Simulation summary

crystal  symmetry  functional  calculated minimum direct energy gap [eV]  calculated band gap including spin-orbit coupling [eV]  calculated min. direct gap (incl. SOC) [eV]
F2 Np1 O3  C2/m, no. 12  DFT-HSE06  2.17  1.77  1.79